r2SCAN+rVV10 predicts that a short-circuited Mo(110)/HfO2(001)/Mo(110) capacitor with a polar Pca2_1 film (8 cation planes thick, bcc Mo strained to fit the film, abrupt single-domain model, polarization counted from cubic fluorite, with 1/2 O added and 1/2 H added for each outermost cation at its top interface, polarized away from the top interface, at the interface that the polarization points toward) (remark: not checked against measurements) has a number of contacts from film O to electrode Mo, normalized by interface area of 8.9 per nm², a length of the shortest contact between oxygen in the film and molybdenum in the electrode of 2.06 Å, a mean contact distance d(O_film–Mo_electrode) of 2.14 Å, a number of contacts from film Hf to electrode Mo, normalized by interface area of 28.0 per nm², a length of the shortest contact between hafnium in the film and molybdenum in the electrode of 2.82 Å and a mean contact distance d(Hf_film–Mo_electrode) of 3.23 Å.
r²SCAN gives a substitutional silver impurity at the aluminum site in α-aluminum(III) oxide (space group R-3c) (net spin 2 μB at charge 0 and 1 μB at charge -1) (remark: such barriers missed their lab check, and real ones can be far lower) a height of the crossing point above the initial-state minimum in the configuration coordinate diagram, hole capture at q = -1 of 0.55 eV and a Marcus barrier for valence-band hole capture by the -1 charge state of 0.40 eV.
r2SCAN molecular dynamics gives one impact of a neutral 75 eV Ar atom on bare Si(100)-p(2×2) surface with asymmetric dimers (incident along the normal, aimed at a point 0.1 Å from the middle of the widest gap between the top atoms, on a line that passes 2.00 Å from Si 1.4 Å below the top and 0.10 Å from Si 2.7 Å below the top, slab at 0 K, depths below the host's highest atom, negative above it) (remark: the slab is thin for this impact; one trajectory, not a mean) a depth of the incident particle at 22.2 fs of 1.67 Å, a depth of the incident particle at 23.1 fs of 1.75 Å, a depth of the incident particle at 141.1 fs of 4.08 Å, a depth of the incident particle at 290.4 fs of 2.52 Å, a depth of the incident particle at 494.4 fs of -0.01 Å and a depth of the incident particle at 623.4 fs of -2.51 Å.
r²SCAN predicts that a Ga atom (bonded to 4 O; 3.36 Å from the defect) at an O vacancy holding two H (charge +2; as one H on metal and a hydroxyl; the missing O was bonded to 2 Ga and 1 Zn; nearest metals Ga at 1.5 Å, Zn at 2.4 Å, Ga at 2.5 Å, Zn at 3.1 Å and Zn at 3.3 Å) in non-crystalline Ga-Zn oxide of metal composition Ga:Zn = 1:1 (remark: such values missed their lab check; a learned potential made the glass) has a ⁷¹Ga quadrupolar coupling constant C_Q of 15.4 MHz and an electric field gradient asymmetry parameter of 0.51.
optB88-vdW//rev-vdW-DF2 gives the reaction Hf(cyclo[CCHCHCHCH])(Cp)* → Hf(Cp)* + cyclo[CCHCHCHCH]* on Si-terminated HfSi(210) (axes b < c < a) (remark: this method puts whole depositions too far uphill) a reaction energy at infinite separation of the adsorbed species of 0.29 eV.
r2SCAN-D4//ωB97X-D3(BJ) gives the homogeneous gas-phase protolytic reaction between GeCl3OCH3 and CH3OH producing GeCl2(OCH3)2 and HCl a ΔrH(298 K) of 17.7 kJ mol⁻¹.
r2SCAN + T-matrix predicts that substitutional selenium in diamond-cubic germanium (space group Fd-3m) (charge +1, 1 unpaired electron) (remark: not checked against measurements; leaves out scattering by the defect's spin or reorientation; sensitive to a small gap between the defect's levels) has a f_res,min from the phonon scattering phase shifts, sharp or broad resonance of 4.5 THz.
HSE06 on r2SCAN geometries predicts that an O atom (bonded to 1 In and 2 Ga; 3.00 Å from the defect) at an O vacancy (charge 0; the missing O was bonded to 2 Ga and 1 Zn; nearest metals Ga at 1.5 Å, Ga at 1.6 Å, Zn at 1.9 Å, Ga at 3.5 Å and Zn at 3.5 Å) in amorphous 1:3:2 indium-gallium-zinc oxide (remark: such values missed their lab check; a learned potential made the glass) has a ¹⁷O quadrupole coupling constant (C_Q) of 5.85 MHz.
r2SCAN+rVV10 gives a GaInSSe2 monolayer of the α-In2Se3 structure type, stacked Se-Ga-S-In-Se upward from the bottom (the polar form is the one with its fourfold metal below, uniform polarization reversal at fixed lattice, starting with the fourfold metal below and sixfold above, s is the path length over all atoms) (remark: not checked against measurements) a voltage of the top-side vacuum with respect to the bottom-side vacuum at a path length s of 2.22 Å of -0.31 V, a voltage of the top-side vacuum with respect to the bottom-side vacuum at a path length s of 2.56 Å of 0.08 V, a voltage of the top-side vacuum with respect to the bottom-side vacuum at a path length s of 2.89 Å of 0.46 V, a voltage of the top-side vacuum with respect to the bottom-side vacuum at a path length s of 3.23 Å of 0.82 V, a voltage of the top-side vacuum with respect to the bottom-side vacuum at a path length s of 3.56 Å of 1.07 V and a voltage of the top-side vacuum with respect to the bottom-side vacuum at a path length s of 3.89 Å of 1.20 V.
HSE06 at r2SCAN's lattice predicts that a defect pair of a substitutional arsenic impurity at the tellurium site and a substitutional phosphorus impurity at the tellurium site in sphalerite-type cadmium(II) telluride (charge +1, Cs symmetry, local vibrational mode: the 3rd highest of 4) has a harmonic vibrational frequency (64-site supercell, single k-point) of 261 1/cm.
rev-vdW-DF2 gives subsurface F interstitial at the Si-terminated IrSi(011) surface (axes b < a < c, the most weakly bound atom of an adsorbed layer of 5.1 F atoms/nm² (4 per cell), with the others left on the surface, most stable site up to 2.15 Å deep) (remark: this method missed its lab check on pure metals; a host atom moved far off its site) an energy relative to the F adatom of 3.69 eV.
RPBE on rescaled r2SCAN geometries predicts that a suspended 0.83 nm diameter [2-1-10]-oriented nanowire of tantalum disilicide (space group P6222) (18 atoms per repeat, as Ta6Si12) (remark: this method missed its lab check on elements' work functions; partly reconstructed from the ideal cut) has a workfunction ϕ of 4.49 eV.
r2SCAN+rVV10//rev-vdW-DF2 predicts that the sublimation 1/3 Sn3(Me)6S3(s) → SnC2H6S(g) (molecular crystal, space group P21/c, 8 formula units per primitive cell) (remark: the same calculation in rev-vdW-DF2 missed its lab check on differences between like compounds) has an enthalpy of sublimation at 298 K of 217.0 kJ mol⁻¹.
PBEsol + harmonic transition-state theory on rescaled r2SCAN geometries and vibrations gives phosphorus interstitial migration in rhodium aluminide (space group Pm-3m) (under 1 bar each of PH3 and H2, as if the solution stayed dilute and no compound formed) (remark: not checked against measurements; the small cell strains the interstitial, raising its energy; the small cell strains the saddle, raising its energy) a common logarithm of the permeability coefficient in atoms per metre per second at 100 °C of -56.7, a common logarithm of the permeability coefficient in atoms per metre per second at 400 °C of -21.1 and a common logarithm of the permeability coefficient in atoms per metre per second at 800 °C of -4.5.
r2SCAN with semicore states predicts that a Zn atom (bonded to 4 O at 1.93 to 2.00 Å) in non-crystalline In-Zn oxide of metal composition In:Zn = 1:5 (defect-free, quenched sample 5) (remark: such values missed their lab check; a learned potential made the glass) has a ⁶⁷Zn NMR quadrupolar coupling parameter C_Q of -16.3 MHz.
r2SCAN on r2SCAN+rVV10 geometries gives the reaction La-O + H2 → La-H + H-O of one molecule with one La-O bond in amorphous La2Si2O7 (at one 2.36 Å bond picked for a low transition state and for a low product, with the attacked La bonded to 7 O, and the leaving O to 3 La at angles of 109° and 110° to the bond) (remark: not checked against measurements; a learned potential made the glass; the search is unsure in glasses with a metal) a ΔE(free molecule + empty glass → pre-reaction complex) of 0.14 eV.